Relaxed structures from a DFT study of interstitial O at the threading edge (a-type) dislocation in GaN (P63mc)

They can include metastable forms and reference structures, such as a clean host or a free molecule. Learned potentials proposed many of the starting structures, and made any amorphous part.

The defect in the dipole's cell (Ga340N340O, charge -2), relaxed in r2SCAN:
681
Lattice="27.1054 0 -0.0001 1.511 27.6512 -0.0001 0 0 10.3674" pbc="T T T"
Ga 19.521 1.545 0.013
Ga 16.186 1.608 0.007
Ga 22.864 1.599 0.008
Ga 12.816 1.77 0.005
Ga 26.253 1.755 0.006
Ga 2.558 1.933 0.003
Ga 9.425 1.944 0.003
Ga 5.996 2.119 0
Ga 17.882 4.287 0.006
Ga 21.163 4.274 0.006
Ga 14.59 4.383 0.002
Ga 24.469 4.351 0.003
Ga 0.715 4.508 -0.001
Ga 4.124 4.733 0.004
Ga 7.866 4.751 0.005
Ga 19.522 7.007 0.003
Ga 22.721 7.03 0.002
Ga 16.333 7.07 0.002
Ga 25.914 7.143 0
Ga 13.165 7.208 -0.001
Ga 1.949 7.351 0
Ga 10.042 7.402 0
Ga 17.973 9.8 0.002
Ga 21.075 9.765 0.002
Ga 24.168 9.844 0.002
Ga 14.91 9.941 0.002
Ga 27.197 10.042 0.002
Ga 11.895 10.131 0.003
Ga 10.528 13.126 0.001
Ga 4.451 13.268 0
Ga 7.515 13.288 0.001
Ga 9.048 16.016 0.002
Ga 5.968 16.057 0.001
Ga 10.625 18.747 -0.001
Ga 4.375 18.796 -0.001
Ga 7.506 18.815 0.001
Ga 19.342 26.476 0.013
Ga 22.726 26.48 0.013
Ga 15.933 26.665 0.007
Ga 26.15 26.67 0.007
Ga 2.446 26.841 0.002
Ga 12.552 26.836 0.001
Ga 5.836 26.991 0
Ga 9.176 26.989 0
Ga 19.318 21.263 0.077
Ga 22.786 21.266 0.063
Ga 21.039 23.678 0.086
O 21.047 21.874 0.517
N 17.976 9.807 1.947
N 21.078 9.77 1.946
N 14.904 9.949 1.949
N 24.173 9.85 1.946
N 27.215 10.049 1.945
N 11.876 10.144 1.948
N 3.038 10.376 1.927
N 8.942 10.419 1.928
N 5.989 10.651 1.904
N 19.525 12.545 1.932
N 22.575 12.567 1.932
N 16.5 12.693 1.938
N 25.586 12.764 1.936
N 13.507 12.912 1.944
N 1.438 13.064 1.937
N 10.532 13.136 1.94
N 4.439 13.293 1.931
N 7.527 13.314 1.933
N 21.037 15.268 1.908
N 18.043 15.409 1.919
N 24.027 15.453 1.919
N 15.081 15.678 1.937
N 26.976 15.778 1.934
N 12.086 15.879 1.94
N 2.888 15.989 1.937
N 9.057 16.031 1.941
N 5.97 16.068 1.94
N 19.565 18.082 1.886
N 22.495 18.098 1.886
N 16.691 18.433 1.923
N 25.366 18.493 1.923
N 13.683 18.62 1.933
N 1.287 18.695 1.933
N 4.384 18.8 1.943
N 7.51 18.82 1.945
N 10.621 18.756 1.943
N 18.634 21.165 1.932
N 23.429 21.183 1.935
N 15.494 21.302 1.934
N 26.579 21.345 1.934
N 12.314 21.447 1.947
N 2.68 21.483 1.947
N 19.522 1.542 1.979
N 16.179 1.604 1.974
N 22.872 1.591 1.974
N 26.261 1.733 1.97
N 12.809 1.753 1.97
N 2.566 1.913 1.97
N 9.418 1.928 1.971
N 5.996 2.089 1.977
N 17.879 4.28 1.968
N 21.168 4.266 1.968
N 24.481 4.34 1.967
N 14.579 4.376 1.967
N 0.737 4.497 1.968
N 11.237 4.539 1.969
N 4.171 4.709 1.976
N 7.817 4.729 1.977
N 19.524 7.005 1.959
N 22.736 7.027 1.958
N 16.32 7.071 1.959
N 25.961 7.143 1.958
N 13.116 7.213 1.96
N 2.097 7.36 1.956
N 9.89 7.415 1.958
N 5.213 7.797 1.956
N 6.781 7.808 1.957
N 9.113 21.536 1.951
N 5.899 21.55 1.951
N 17.504 23.895 1.969
N 24.569 23.911 1.968
N 14.127 24.065 1.957
N 27.967 24.085 1.958
N 4.204 24.224 1.959
N 10.803 24.212 1.959
N 7.507 24.269 1.96
N 19.333 26.501 1.986
N 22.733 26.502 1.986
N 15.927 26.648 1.972
N 26.156 26.648 1.971
N 2.452 26.818 1.966
N 12.547 26.818 1.966
N 5.834 26.969 1.967
N 9.178 26.97 1.967
N 21.032 23.818 2.117
Ga 21.036 17.079 2.546
Ga 19.919 19.905 2.517
Ga 22.139 19.924 2.511
Ga 17.018 20.277 2.531
Ga 25.05 20.327 2.538
Ga 17.838 0.69 2.605
Ga 21.206 0.689 2.605
Ga 14.466 0.828 2.6
Ga 24.592 0.825 2.601
Ga 0.892 0.999 2.598
Ga 11.082 1.002 2.597
Ga 4.31 1.169 2.594
Ga 7.68 1.171 2.593
Ga 16.211 3.442 2.6
Ga 19.521 3.381 2.602
Ga 22.837 3.427 2.6
Ga 12.877 3.588 2.598
Ga 26.191 3.565 2.599
Ga 2.486 3.75 2.601
Ga 9.497 3.768 2.601
Ga 5.996 3.966 2.601
Ga 17.907 6.12 2.599
Ga 21.136 6.104 2.598
Ga 14.683 6.216 2.597
Ga 24.378 6.176 2.597
Ga 0.533 6.331 2.595
Ga 11.447 6.377 2.596
Ga 3.82 6.531 2.596
Ga 8.175 6.553 2.598
Ga 19.52 8.843 2.597
Ga 16.4 8.912 2.598
Ga 22.651 8.864 2.597
Ga 25.76 8.978 2.598
Ga 13.322 9.056 2.599
Ga 1.703 9.186 2.6
Ga 10.291 9.247 2.6
Ga 4.612 9.554 2.594
Ga 7.379 9.571 2.593
Ga 17.978 11.643 2.592
Ga 21.058 11.602 2.59
Ga 24.134 11.685 2.592
Ga 14.944 11.796 2.593
Ga 27.154 11.894 2.592
Ga 11.946 11.998 2.594
Ga 3.008 12.199 2.593
Ga 8.973 12.243 2.594
Ga 5.988 12.408 2.594
Ga 19.51 14.369 2.582
Ga 22.577 14.391 2.582
Ga 16.497 14.533 2.583
Ga 25.585 14.602 2.583
Ga 13.526 14.767 2.588
Ga 1.436 14.901 2.589
Ga 10.531 14.971 2.592
Ga 4.445 15.101 2.594
Ga 7.507 15.122 2.595
Ga 18.05 17.239 2.564
Ga 24.021 17.282 2.565
Ga 15.137 17.537 2.577
Ga 26.93 17.625 2.579
Ga 12.121 17.721 2.586
Ga 2.856 17.817 2.588
Ga 5.951 17.892 2.592
Ga 9.054 17.857 2.591
Ga 13.874 20.456 2.572
Ga 28.209 20.522 2.574
Ga 4.303 20.629 2.586
Ga 10.697 20.588 2.585
Ga 7.504 20.65 2.588
Ga 19.203 22.942 2.597
Ga 22.864 22.957 2.594
Ga 15.771 23.117 2.572
Ga 26.31 23.155 2.573
Ga 2.56 23.31 2.584
Ga 12.436 23.277 2.583
Ga 5.864 23.383 2.588
Ga 9.145 23.37 2.587
Ga 17.599 25.721 2.592
Ga 24.474 25.733 2.592
Ga 14.205 25.893 2.591
Ga 27.888 25.909 2.591
Ga 10.837 26.05 2.59
Ga 4.169 26.06 2.591
Ga 7.506 26.109 2.59
Ga 21.033 25.637 2.655
N 24.353 6.182 4.55
N 0.452 6.323 4.545
N 11.531 6.365 4.546
N 3.565 6.49 4.526
N 8.437 6.511 4.526
N 19.516 8.837 4.541
N 16.401 8.902 4.541
N 22.646 8.858 4.54
N 13.338 9.04 4.54
N 25.745 8.966 4.538
N 1.666 9.165 4.535
N 10.332 9.223 4.537
N 4.54 9.538 4.506
N 7.454 9.555 4.507
N 17.966 11.623 4.531
N 21.057 11.585 4.529
N 24.144 11.666 4.53
N 14.936 11.777 4.535
N 27.162 11.876 4.532
N 11.941 11.976 4.537
N 3.006 12.191 4.525
N 8.979 12.234 4.527
N 5.99 12.371 4.515
N 19.498 14.336 4.513
N 22.591 14.358 4.513
N 16.489 14.517 4.522
N 25.595 14.588 4.522
N 13.515 14.742 4.532
N 1.446 14.886 4.528
N 10.522 14.956 4.533
N 4.454 15.081 4.528
N 7.5 15.102 4.53
N 21.038 16.997 4.464
N 18.079 17.231 4.495
N 23.997 17.276 4.495
N 15.145 17.512 4.523
N 26.923 17.606 4.523
N 12.119 17.705 4.533
N 2.857 17.803 4.532
N 9.049 17.846 4.536
N 5.949 17.883 4.536
N 17.134 20.249 4.51
N 24.937 20.303 4.513
N 13.902 20.447 4.534
N 28.181 20.518 4.535
N 4.295 20.632 4.542
N 10.701 20.587 4.542
N 7.502 20.653 4.543
N 15.772 23.13 4.542
N 26.31 23.172 4.542
N 2.562 23.329 4.548
N 12.433 23.291 4.548
N 5.865 23.399 4.549
N 9.143 23.384 4.549
N 17.84 0.715 4.575
N 21.204 0.716 4.575
N 14.465 0.858 4.564
N 24.592 0.86 4.564
N 0.893 1.031 4.561
N 11.081 1.029 4.562
N 4.316 1.204 4.564
N 7.675 1.204 4.564
N 19.52 3.401 4.564
N 22.834 3.449 4.562
N 16.213 3.46 4.562
N 12.884 3.605 4.56
N 26.183 3.587 4.559
N 2.475 3.766 4.565
N 9.51 3.78 4.565
N 5.997 4.027 4.577
N 17.911 6.126 4.552
N 21.13 6.112 4.552
N 14.707 6.217 4.55
N 20.246 19.845 4.566
N 21.815 19.857 4.564
N 19.202 22.954 4.575
N 22.868 22.974 4.573
N 21.033 25.637 4.627
N 17.6 25.757 4.562
N 24.474 25.773 4.562
N 14.202 25.921 4.556
N 27.89 25.943 4.556
N 4.174 26.091 4.556
N 7.506 26.133 4.555
N 10.831 26.077 4.557
Ga 4.886 7.715 5.09
Ga 7.111 7.731 5.091
Ga 16.185 1.615 5.195
Ga 19.521 1.553 5.196
Ga 22.865 1.605 5.195
Ga 12.818 1.767 5.189
Ga 26.251 1.753 5.189
Ga 2.557 1.932 5.187
Ga 9.426 1.943 5.186
Ga 5.996 2.118 5.183
Ga 17.881 4.29 5.19
Ga 21.164 4.278 5.19
Ga 14.59 4.385 5.187
Ga 24.469 4.353 5.188
Ga 0.714 4.508 5.183
Ga 11.261 4.544 5.183
Ga 4.123 4.733 5.188
Ga 7.866 4.751 5.189
Ga 19.523 7.01 5.187
Ga 22.721 7.032 5.186
Ga 16.333 7.073 5.186
Ga 25.913 7.145 5.184
Ga 13.165 7.21 5.184
Ga 1.948 7.352 5.184
Ga 10.042 7.402 5.184
Ga 17.974 9.804 5.186
Ga 21.075 9.769 5.186
Ga 24.167 9.848 5.186
Ga 14.91 9.943 5.186
Ga 27.196 10.045 5.186
Ga 11.896 10.132 5.187
Ga 3.013 10.377 5.182
Ga 8.969 10.418 5.183
Ga 5.99 10.576 5.171
Ga 19.519 12.54 5.181
Ga 22.58 12.562 5.181
Ga 16.497 12.692 5.18
Ga 25.589 12.764 5.18
Ga 13.503 12.899 5.182
Ga 1.443 13.06 5.181
Ga 10.528 13.127 5.185
Ga 4.451 13.268 5.184
Ga 7.515 13.289 5.185
Ga 21.038 15.253 5.17
Ga 18.053 15.421 5.172
Ga 24.02 15.465 5.172
Ga 15.083 15.668 5.175
Ga 26.977 15.772 5.176
Ga 12.084 15.866 5.182
Ga 2.892 15.977 5.183
Ga 9.048 16.017 5.186
Ga 5.968 16.058 5.185
Ga 19.649 18.077 5.163
Ga 22.415 18.095 5.162
Ga 16.741 18.423 5.165
Ga 25.32 18.486 5.169
Ga 13.709 18.607 5.178
Ga 1.263 18.686 5.179
Ga 10.628 18.747 5.183
Ga 4.373 18.796 5.183
Ga 7.507 18.816 5.184
Ga 18.847 21.118 5.174
Ga 23.213 21.141 5.172
Ga 15.589 21.281 5.166
Ga 26.487 21.329 5.169
Ga 12.347 21.444 5.176
Ga 2.648 21.486 5.177
Ga 9.12 21.539 5.181
Ga 5.89 21.555 5.181
Ga 21.034 23.721 5.197
Ga 17.52 23.901 5.176
Ga 24.552 23.92 5.176
Ga 14.146 24.071 5.178
Ga 27.947 24.096 5.178
Ga 4.196 24.239 5.181
Ga 10.81 24.223 5.18
Ga 7.507 24.281 5.182
Ga 19.34 26.504 5.216
Ga 22.727 26.507 5.216
Ga 15.941 26.66 5.19
Ga 26.141 26.665 5.19
Ga 2.442 26.839 5.186
Ga 12.555 26.834 5.185
Ga 5.835 26.99 5.184
Ga 9.177 26.988 5.183
N 19.524 7.003 7.142
N 22.735 7.025 7.142
N 16.321 7.07 7.143
N 25.959 7.141 7.142
N 13.118 7.212 7.144
N 2.097 7.36 7.14
N 9.89 7.414 7.141
N 5.213 7.797 7.139
N 6.781 7.807 7.14
N 17.976 9.807 7.131
N 21.078 9.77 7.129
N 14.904 9.949 7.133
N 24.173 9.85 7.129
N 27.214 10.049 7.128
N 11.876 10.144 7.132
N 3.037 10.375 7.11
N 8.942 10.419 7.112
N 5.989 10.65 7.088
N 19.525 12.547 7.115
N 22.575 12.569 7.115
N 16.501 12.694 7.121
N 25.585 12.766 7.119
N 13.507 12.911 7.127
N 1.438 13.064 7.12
N 10.532 13.135 7.123
N 4.439 13.293 7.115
N 7.526 13.314 7.116
N 21.037 15.276 7.089
N 18.044 15.413 7.103
N 24.026 15.457 7.102
N 15.08 15.676 7.118
N 26.976 15.777 7.116
N 12.086 15.878 7.124
N 2.888 15.988 7.121
N 9.057 16.03 7.124
N 5.97 16.068 7.124
N 19.572 18.08 7.067
N 22.487 18.096 7.064
N 16.69 18.43 7.097
N 25.366 18.491 7.1
N 13.682 18.618 7.119
N 1.287 18.693 7.119
N 4.384 18.8 7.126
N 7.51 18.819 7.129
N 10.621 18.755 7.126
N 18.568 21.151 7.094
N 23.483 21.173 7.092
N 15.484 21.297 7.112
N 26.586 21.339 7.114
N 12.31 21.446 7.128
N 2.683 21.482 7.129
N 5.9 21.55 7.134
N 9.112 21.536 7.134
N 17.47 23.901 7.125
N 24.602 23.917 7.125
N 14.119 24.066 7.137
N 27.974 24.085 7.137
N 4.206 24.225 7.141
N 10.801 24.212 7.141
N 7.507 24.269 7.142
N 2.453 26.818 7.149
N 12.546 26.818 7.149
N 19.522 1.529 7.162
N 16.187 1.591 7.16
N 22.864 1.577 7.16
N 26.26 1.732 7.153
N 12.81 1.752 7.154
N 2.566 1.913 7.154
N 9.418 1.928 7.154
N 5.996 2.09 7.16
N 17.881 4.276 7.152
N 21.166 4.262 7.152
N 24.478 4.335 7.151
N 14.582 4.372 7.152
N 0.737 4.497 7.152
N 11.238 4.538 7.153
N 4.171 4.709 7.16
N 7.817 4.729 7.161
N 21.033 23.64 7.164
N 19.338 26.462 7.182
N 22.728 26.462 7.181
N 15.925 26.646 7.153
N 26.158 26.646 7.153
N 5.835 26.97 7.151
N 9.177 26.97 7.151
Ga 19.909 19.926 7.627
Ga 22.147 19.94 7.622
Ga 17.848 0.663 7.795
Ga 21.196 0.663 7.795
Ga 14.467 0.825 7.785
Ga 24.592 0.822 7.785
Ga 0.892 0.999 7.781
Ga 11.082 1.002 7.781
Ga 4.31 1.169 7.777
Ga 7.68 1.171 7.777
Ga 16.215 3.433 7.785
Ga 19.521 3.372 7.786
Ga 22.833 3.418 7.785
Ga 12.878 3.587 7.782
Ga 26.19 3.564 7.782
Ga 2.486 3.75 7.785
Ga 9.497 3.768 7.784
Ga 5.996 3.966 7.784
Ga 17.908 6.117 7.782
Ga 21.136 6.101 7.782
Ga 14.684 6.214 7.781
Ga 24.376 6.173 7.781
Ga 0.532 6.331 7.779
Ga 11.448 6.377 7.779
Ga 3.82 6.531 7.78
Ga 8.175 6.553 7.781
Ga 19.52 8.843 7.78
Ga 16.401 8.912 7.781
Ga 22.651 8.863 7.78
Ga 25.759 8.978 7.781
Ga 13.323 9.055 7.782
Ga 1.702 9.186 7.783
Ga 10.291 9.247 7.784
Ga 4.612 9.554 7.777
Ga 7.379 9.571 7.777
Ga 17.978 11.643 7.775
Ga 21.058 11.602 7.774
Ga 24.133 11.686 7.775
Ga 14.944 11.796 7.777
Ga 27.153 11.894 7.775
Ga 11.946 11.998 7.777
Ga 3.007 12.199 7.777
Ga 8.973 12.242 7.778
Ga 5.988 12.408 7.778
Ga 19.511 14.371 7.764
Ga 22.575 14.393 7.764
Ga 16.498 14.534 7.767
Ga 25.583 14.604 7.767
Ga 13.526 14.765 7.772
Ga 1.436 14.9 7.773
Ga 10.531 14.971 7.776
Ga 4.445 15.1 7.778
Ga 7.507 15.121 7.779
Ga 21.036 17.081 7.753
Ga 18.054 17.244 7.755
Ga 24.016 17.286 7.756
Ga 15.137 17.532 7.765
Ga 26.93 17.622 7.768
Ga 12.12 17.72 7.772
Ga 2.856 17.815 7.774
Ga 5.951 17.892 7.776
Ga 9.054 17.857 7.775
Ga 16.979 20.257 7.797
Ga 25.081 20.312 7.798
Ga 13.864 20.454 7.765
Ga 28.216 20.52 7.767
Ga 4.304 20.629 7.77
Ga 7.504 20.65 7.772
Ga 10.694 20.588 7.769
Ga 19.109 22.917 7.774
Ga 22.957 22.937 7.773
Ga 15.751 23.112 7.76
Ga 26.329 23.151 7.761
Ga 2.565 23.309 7.767
Ga 12.43 23.276 7.766
Ga 5.865 23.383 7.771
Ga 9.144 23.37 7.771
Ga 21.033 25.513 7.803
Ga 17.587 25.713 7.791
Ga 24.486 25.725 7.791
Ga 14.202 25.892 7.776
Ga 27.891 25.909 7.777
Ga 10.836 26.05 7.774
Ga 4.17 26.061 7.774
Ga 7.506 26.109 7.774
N 20.254 19.739 9.614
N 21.817 19.744 9.609
N 14.46 0.863 9.747
N 24.598 0.865 9.747
N 0.895 1.033 9.745
N 11.079 1.031 9.745
N 4.316 1.206 9.748
N 7.674 1.205 9.748
N 19.52 3.396 9.747
N 22.833 3.445 9.745
N 16.214 3.456 9.745
N 12.883 3.607 9.743
N 26.185 3.589 9.743
N 2.475 3.767 9.748
N 9.509 3.781 9.749
N 17.911 6.123 9.735
N 21.129 6.11 9.735
N 14.707 6.215 9.734
N 24.353 6.18 9.733
N 0.453 6.323 9.729
N 11.531 6.365 9.73
N 3.565 6.49 9.709
N 8.437 6.511 9.71
N 19.516 8.834 9.724
N 16.4 8.899 9.725
N 22.646 8.855 9.724
N 13.338 9.038 9.724
N 25.746 8.963 9.721
N 1.667 9.164 9.718
N 10.331 9.222 9.72
N 4.541 9.537 9.689
N 7.454 9.555 9.69
N 17.964 11.617 9.714
N 21.057 11.581 9.713
N 24.146 11.66 9.713
N 14.933 11.773 9.718
N 27.164 11.873 9.716
N 11.939 11.973 9.721
N 3.007 12.189 9.708
N 8.978 12.233 9.71
N 5.99 12.37 9.698
N 19.493 14.324 9.695
N 22.595 14.346 9.695
N 16.484 14.508 9.706
N 25.6 14.579 9.705
N 13.509 14.734 9.716
N 1.451 14.879 9.712
N 10.52 14.955 9.717
N 4.455 15.08 9.712
N 7.5 15.102 9.713
N 21.036 16.966 9.667
N 18.064 17.215 9.682
N 24.011 17.258 9.682
N 15.129 17.49 9.708
N 26.935 17.59 9.708
N 12.112 17.702 9.718
N 2.862 17.801 9.716
N 9.046 17.845 9.72
N 5.95 17.882 9.719
N 17.065 20.201 9.709
N 24.982 20.271 9.715
N 13.878 20.447 9.722
N 28.199 20.518 9.722
N 4.302 20.631 9.725
N 10.693 20.587 9.726
N 7.502 20.652 9.727
N 19.061 23.044 9.684
N 15.728 23.129 9.727
N 23.015 23.06 9.684
N 26.354 23.172 9.727
N 2.575 23.33 9.731
N 12.418 23.293 9.731
N 5.867 23.399 9.732
N 9.139 23.385 9.733
N 14.193 25.923 9.741
N 27.899 25.945 9.741
N 4.177 26.092 9.74
N 7.506 26.134 9.739
N 10.827 26.078 9.74
N 17.842 0.702 9.759
N 21.201 0.703 9.758
N 5.997 4.027 9.761
N 21.035 25.583 9.776
N 17.574 25.763 9.755
N 24.5 25.781 9.754
Ga 4.886 7.715 10.274
Ga 7.112 7.73 10.275
Ga 19.634 18.065 10.337
Ga 22.427 18.076 10.339
Ga 16.725 18.426 10.342
Ga 25.329 18.493 10.344
Ga 15.601 21.265 10.341
Ga 26.472 21.315 10.343
Ga 11.26 4.545 10.366
Ga 3.014 10.376 10.365
Ga 8.969 10.418 10.366
Ga 5.99 10.576 10.355
Ga 19.517 12.531 10.365
Ga 22.582 12.554 10.365
Ga 16.495 12.687 10.364
Ga 25.591 12.759 10.364
Ga 13.501 12.895 10.366
Ga 1.444 13.057 10.365
Ga 21.037 15.229 10.356
Ga 18.049 15.412 10.353
Ga 24.023 15.455 10.354
Ga 15.078 15.66 10.359
Ga 26.98 15.766 10.36
Ga 12.083 15.865 10.365
Ga 2.892 15.975 10.366
Ga 13.706 18.606 10.356
Ga 1.264 18.685 10.358
Ga 12.338 21.444 10.36
Ga 2.653 21.486 10.361
Ga 9.117 21.54 10.365
Ga 5.892 21.556 10.365
Ga 17.476 23.883 10.356
Ga 24.598 23.905 10.356
Ga 14.13 24.069 10.362
Ga 27.963 24.095 10.363
Ga 4.201 24.24 10.365
Ga 10.804 24.224 10.364
Ga 7.506 24.282 10.366
